Calculated properties

Crystal & System & Method & Remark & Result \\
\hline
gaseous CHF2CF2 & name: 1,1,2,2-tetrafluoroethyl radical & ωB97M-V//ωB97X-D3(BJ) & - & C 2p component of the MO hosting the attached electron after geometry relaxation of the anion 52 %; C 2s component of the MO hosting the attached electron after geometry relaxation of the anion 20 %; F 2p component of the MO hosting the attached electron after geometry relaxation of the anion 17 %; H 1s component of the MO hosting the attached electron after geometry relaxation of the anion 5 %; residual weight of the relaxed anion's extra-electron orbital after projecting out the occupied free-atom shells 6 %; excess-electron orbital RMS radius (optimised anion) 1.4 angstrom \\
gaseous Ir(hfac)(C2H4)2 & name: bis(ethylene)(hexafluoroacetylacetonato)iridium & ωB97M-V//ωB97X-D3(BJ) & - & C 2p component of the MO hosting the attached electron after geometry relaxation of the anion 61 %; O 2p component of the MO hosting the attached electron after geometry relaxation of the anion 29 %; F 2p component of the MO hosting the attached electron after geometry relaxation of the anion 4 %; residual weight of the relaxed anion's extra-electron orbital after projecting out the occupied free-atom shells 4 %; excess-electron orbital RMS radius (optimised anion) 2.0 angstrom \\
gaseous CF3CH=CF2 & name: 1,1,3,3,3-pentafluoropropene & ωB97M-V//ωB97X-D3(BJ) & - & C 2p component of the MO hosting the attached electron after geometry relaxation of the anion 68 %; F 2p component of the MO hosting the attached electron after geometry relaxation of the anion 13 %; C 2s component of the MO hosting the attached electron after geometry relaxation of the anion 11 %; residual weight of the relaxed anion's extra-electron orbital after projecting out the occupied free-atom shells 8 %; excess-electron orbital RMS radius (optimised anion) 1.7 angstrom \\
gaseous CF3CH=CHF & name: (E)-1,3,3,3-tetrafluoropropene & ωB97M-V//ωB97X-D3(BJ) & the ion is at best metastable & C 2p component of the MO hosting the attached electron after geometry relaxation of the anion 78 %; F 2p component of the MO hosting the attached electron after geometry relaxation of the anion 10 %; C 2s component of the MO hosting the attached electron after geometry relaxation of the anion 5 %; residual weight of the relaxed anion's extra-electron orbital after projecting out the occupied free-atom shells 5 %; excess-electron orbital RMS radius (optimised anion) 1.8 angstrom \\
gaseous GaMe3(CO) & name: carbonyltrimethylgallium & ωB97M-V//ωB97X-D3(BJ) & - & C 2p component of the MO hosting the attached electron after geometry relaxation of the anion 63 %; O 2p component of the MO hosting the attached electron after geometry relaxation of the anion 25 %; residual weight of the relaxed anion's extra-electron orbital after projecting out the occupied free-atom shells 7 %; excess-electron orbital RMS radius (optimised anion) 1.8 angstrom \\
gaseous GeMe3(acac) & name: (acetylacetonato)trimethylgermane & ωB97M-V//ωB97X-D3(BJ) & the ion is at best metastable & C 2p component of the MO hosting the attached electron after geometry relaxation of the anion 64 %; O 2p component of the MO hosting the attached electron after geometry relaxation of the anion 22 %; H 1s component of the MO hosting the attached electron after geometry relaxation of the anion 9 %; residual weight of the relaxed anion's extra-electron orbital after projecting out the occupied free-atom shells 5 %; excess-electron orbital RMS radius (optimised anion) 2.1 angstrom \\
gaseous ZnEt2(py) & name: diethyl(pyridine)zinc & ωB97M-V//ωB97X-D3(BJ) & - & C 2p component of the MO hosting the attached electron after geometry relaxation of the anion 70 %; N 2p component of the MO hosting the attached electron after geometry relaxation of the anion 25 %; residual weight of the relaxed anion's extra-electron orbital after projecting out the occupied free-atom shells 5 %; excess-electron orbital RMS radius (optimised anion) 2.0 angstrom \\
gaseous Al(acac) & name: (acetylacetonato)aluminium & ωB97M-V//ωB97X-D3(BJ) & - & C 2p component of the MO hosting the attached electron after geometry relaxation of the anion 64 %; O 2p component of the MO hosting the attached electron after geometry relaxation of the anion 22 %; H 1s component of the MO hosting the attached electron after geometry relaxation of the anion 9 %; residual weight of the relaxed anion's extra-electron orbital after projecting out the occupied free-atom shells 5 %; excess-electron orbital RMS radius (optimised anion) 2.0 angstrom \\
gaseous InMe2(hfac) & name: (hexafluoroacetylacetonato)dimethylindium & ωB97M-V//ωB97X-D3(BJ) & - & C 2p component of the MO hosting the attached electron after geometry relaxation of the anion 62 %; O 2p component of the MO hosting the attached electron after geometry relaxation of the anion 28 %; F 2p component of the MO hosting the attached electron after geometry relaxation of the anion 5 %; residual weight of the relaxed anion's extra-electron orbital after projecting out the occupied free-atom shells 4 %; excess-electron orbital RMS radius (optimised anion) 2.0 angstrom \\
gaseous Pd(CO)3 & name: tricarbonylpalladium & ωB97M-V//ωB97X-D3(BJ) & - & C 2p component of the MO hosting the attached electron after geometry relaxation of the anion 65 %; O 2p component of the MO hosting the attached electron after geometry relaxation of the anion 22 %; residual weight of the relaxed anion's extra-electron orbital after projecting out the occupied free-atom shells 13 %; excess-electron orbital RMS radius (optimised anion) 2.5 angstrom \\
gaseous Ni(CO)2(py) & name: dicarbonyl(pyridine)nickel & ωB97M-V//ωB97X-D3(BJ) & - & C 2p component of the MO hosting the attached electron after geometry relaxation of the anion 69 %; N 2p component of the MO hosting the attached electron after geometry relaxation of the anion 24 %; residual weight of the relaxed anion's extra-electron orbital after projecting out the occupied free-atom shells 5 %; excess-electron orbital RMS radius (optimised anion) 2.3 angstrom \\
gaseous SiH2(py) & name: dihydrido(pyridine)silicon & ωB97M-V//ωB97X-D3(BJ) & - & C 2p component of the MO hosting the attached electron after geometry relaxation of the anion 72 %; N 2p component of the MO hosting the attached electron after geometry relaxation of the anion 23 %; excess-electron orbital RMS radius (optimised anion) 2.0 angstrom \\
gaseous Pt(CO)2(PH3) & name: dicarbonyl(phosphine)platinum & ωB97M-V//ωB97X-D3(BJ) & - & C 2p component of the MO hosting the attached electron after geometry relaxation of the anion 51 %; O 2p component of the MO hosting the attached electron after geometry relaxation of the anion 18 %; P 3p component of the MO hosting the attached electron after geometry relaxation of the anion 7 %; H 1s component of the MO hosting the attached electron after geometry relaxation of the anion 6 %; residual weight of the relaxed anion's extra-electron orbital after projecting out the occupied free-atom shells 18 %; excess-electron orbital RMS radius (optimised anion) 2.5 angstrom \\
gaseous dmp & name: 3-dimethylaminopropyl radical & ωB97M-V//ωB97X-D3(BJ) & - & C 2p component of the MO hosting the attached electron after geometry relaxation of the anion 82 %; C 2s component of the MO hosting the attached electron after geometry relaxation of the anion 8 %; H 1s component of the MO hosting the attached electron after geometry relaxation of the anion 6 %; excess-electron orbital RMS radius (optimised anion) 1.6 angstrom \\
gaseous MoO(Me-amd)2 & name: bis(N,N'-dimethylacetamidinato)oxomolybdenum & ωB97M-V//ωB97X-D3(BJ) & the ion is at best metastable & C 2p component of the MO hosting the attached electron after geometry relaxation of the anion 38 %; N 2p component of the MO hosting the attached electron after geometry relaxation of the anion 21 %; H 1s component of the MO hosting the attached electron after geometry relaxation of the anion 10 %; Mo 4d component of the MO hosting the attached electron after geometry relaxation of the anion 9 %; C 2s component of the MO hosting the attached electron after geometry relaxation of the anion 4 %; residual weight of the relaxed anion's extra-electron orbital after projecting out the occupied free-atom shells 13 % \\
gaseous RuCp(SiH3)(CO)2 & name: dicarbonyl(cyclopentadienyl)(silyl)ruthenium & ωB97M-V//ωB97X-D3(BJ) & - & C 2p component of the MO hosting the attached electron after geometry relaxation of the anion 37 %; Ru 4d component of the MO hosting the attached electron after geometry relaxation of the anion 32 %; O 2p component of the MO hosting the attached electron after geometry relaxation of the anion 11 %; C 2s component of the MO hosting the attached electron after geometry relaxation of the anion 10 %; residual weight of the relaxed anion's extra-electron orbital after projecting out the occupied free-atom shells 6 %; excess-electron orbital RMS radius (optimised anion) 2.2 angstrom \\
gaseous ZrCl4(py) & name: tetrachloro(pyridine)zirconium & ωB97M-V//ωB97X-D3(BJ) & - & C 2p component of the MO hosting the attached electron after geometry relaxation of the anion 66 %; N 2p component of the MO hosting the attached electron after geometry relaxation of the anion 16 %; Zr 4d component of the MO hosting the attached electron after geometry relaxation of the anion 12 %; excess-electron orbital RMS radius (optimised anion) 2.3 angstrom \\